DFT results

At the HSE06 level, interstitial H in a-InGaZnO₄ at a reduced density of 5.53 g/cm³ (sample mean) (remark: a learned potential made the glass; the activation energy is too high, to judge by measurements) shows a long-range diffusion barrier relative to the most stable site, q = +1 of 1.40 eV.